When La4Te3S4 (C2/m) is calculated with r²SCAN+rVV10, the number of electrons in occupied 5d states per La atom is 1.8, the number of electrons in occupied 4f states per La atom is 0.2, the VBM-referenced center of mass of the occupied La 4f partial DOS is -1.18 eV, the number of electrons in occupied 5s states per Te atom is 1.8, the VBM-referenced center of mass of the occupied Te 5s partial DOS is -9.81 eV and the number of electrons in occupied 5p states per Te atom is 4.4.
We ran r²SCAN+rVV10 on Ra2NH (P-3m1) and found that its number of electrons in occupied 2p states per N atom is 4.8, its VBM-referenced center of mass of the occupied N 2p partial DOS is -0.51 eV, its number of electrons in occupied 1s states per H atom is 1.7 and its VBM-referenced center of mass of the occupied H 1s partial DOS is -2.66 eV.